{"compound": "aluminum nitride (AlN)", "system": "vacancy-B pair (V_N–B_Al), Cs geometry, charge q = +3", "method": "r2SCAN", "mean separation of the defect's boron atom from 3 neighbouring nitrogen atoms [angstrom]": 1.528, "total magnetic moment (spin contribution) [μB]": 0}
{"compound": "wurtzite GaN", "space_group": "P63mc", "system": "B on Ga's site next to Be on Ga's site, charge 0, Cs symmetry", "method": "r2SCAN", "mean separation of the defect's boron atom from 3 neighbouring nitrogen atoms [angstrom]": 1.634, "mean separation of the defect's beryllium atom from 3 neighbouring nitrogen atoms [angstrom]": 1.702, "total magnetic moment (spin contribution) [μB]": 1}